Crystal & Symmetry & Case & Method & Remark & Result \\
\hline
YRh$_4$In$_3$ & P4/mmm, #123 & - & r²SCAN & - & reflectance at a wavelength of 450 nm 49 %; reflectance at a wavelength of 550 nm 50 %; reflectance at a wavelength of 633 nm 54 %; reflectance at a wavelength of 650 nm 55 % \\
Ca2Br3Cl & C2/m & - & r²SCAN+rVV10 shifted to the HSE06 gap & - & E$_{onset}$ (direct absorption, α = 1/μm) 6.31 eV; theoretical absorption threshold measured from the band-gap energy 0.43 eV; E$_{onset}$ (direct absorption, α = 10/μm) 6.60 eV; α at 589 nm (direct transitions only) 0.00 per μm; ideal solar cell efficiency η (thickness L = 0.5 μm, direct absorption) 0.0 % \\
Cr$_2$SiB$_2$ & Cmmm, #65 & - & r²SCAN & - & bulk modulus B 291 GPa \\
Zr3CoGa3 & C2/m & - & r²SCAN & - & atomic volume 18 A^3/atom \\
SrHgSn & P63mc & - & r²SCAN & - & avg. Bader vol. (Sr) 20.4 Å^3; avg. Bader vol. (Hg) 32.5 Å^3; avg. Bader vol. (Sn) 35.1 Å^3 \\
La$_3$Au$_4$Sn$_2$ & C2/m, #12 & - & r²SCAN & metallic, and in good metals electrons carry most of the heat & K/G 2.30; longitudinal wave velocity 3.43 km s⁻¹; shear sound velocity 1.80 km s⁻¹; average sound speed v$_{avg}$ 2.01 km s⁻¹; T$_D$ 204 K; theoretical minimum κ$_L$ 0.45 W/(m K) \\
La4InSn3 & Pmm2 & 119Sn Mössbauer spectrum & r²SCAN & - & average isomer shift relative to CaSnO$_3$ or SnO$_2$ 1.94 mm/s \\
CsRb$_3$Au$_6$S$_5$ & P31m, #157 & - & r²SCAN+rVV10 & - & unsigned quadrupole coupling constant (QCC) of Rb 7.15 MHz; highest zero-field quadrupole resonance frequency of the Rb nuclei 3.99 MHz \\